First-principles data

compound & system & functional & remark & initial-state Zn 1s core-level shift (CLS) from the mean Zn binding energy in the defect-free film [eV] & Zn 1s binding energy shift without final-state effects, relative to the same atom in the absence of the defect [eV] \\
\hline
low-density non-crystalline InGaZnO$_{4}$ (mass density 5.24 g/cm³) & Zn atom (bonded to 4 O; 3.59 Å from the defect) at an O vacancy (charge 0; the missing O was bonded to 2 In and 1 Zn; nearest metals In at 1.6 Å, In at 1.7 Å, Zn at 2.2 Å, Ga at 3.2 Å and Zn at 3.3 Å) & DFT (r2SCAN) & not checked against measurements; a learned potential made the glass; with the core hole its sign may differ & -0.25 & 0.14 \\